According to PBE, the (11-20) surface of InBNAs in R3m (5.2 Å film) (remark: doubtful: it includes the strain energy of another functional's geometry) has a surface energy γ of 0.74 J/m². According to MS2, antifluorite diberyllium boride in Fm-3m has an average DOS within approximately ±0.4 eV of the Fermi level of 0.243 states/eV per atom. At the r²SCAN+rVV10 level, a (11-20)-oriented surface of Zr2InC MAX phase in P63/mmc (5.0 Å film) shows a work function of 3.62 eV. At the SCAN level, a (11-20)-oriented surface of Na1 Sb1 Se1 Te1 in R3m (10.6 Å film) shows an EA of 3.77 eV. At the r²SCAN level, substitutional In on the Si site (In_{Si}) in C2 Si1 Zr1 in R3m (1 in 7) (remark: doubtful) shows a total spin magnetic moment of the cell of 0.330 Bohr magnetons and a maximum spin magnetic moment on a single atom of 0.016 Bohr magnetons. According to PBEsol, B substituting for C (site 1 of 2) in HfMoC in P31m (1 in 9) has a lattice parameter a of 5.400 Å, a cell length c of 4.929 Å, an average of the 6 shortest interatomic distances from the doping site of 2.228 Å and a change in cell volume per atom of 0.772 %. According to PBE+D3(BJ), Hf2 S5 Se5 Sn3 in P3m1 has an E_f of -0.89 eV atom⁻¹. According to PET-MAD-S 1.6 (machine-learned potential), rock-salt HfN in Fm-3m has an E_f of -1.91 eV atom⁻¹. In experiments on HfN (Fm-3m), the formation enthalpy is -369.3 kJ/mol (298 K).